Computed values

Ba5Ga6O14 (Cmc21), Se_i; r²SCAN; change in cell volume induced by one extra selenium atom 12.5 Å^3; change in the cell's net magnetic moment due to a single selenium interstitial 0.00 μ_B
Nb4O5 (P42/nmc), Se_i; r²SCAN; change in cell volume induced by one extra selenium atom 22.4 Å^3; change in the cell's net magnetic moment due to a single selenium interstitial 0.39 μ_B
V2C (Pbcn), interstitial Se; r²SCAN; change in cell volume induced by one extra selenium atom 17.0 Å^3; change in the cell's net magnetic moment due to a single selenium interstitial 0.00 μ_B
GaSi3C3N (Pm), Se_i; r²SCAN; change in cell volume induced by one extra selenium atom 23.2 Å^3; change in the cell's net magnetic moment due to a single selenium interstitial 0.00 μ_B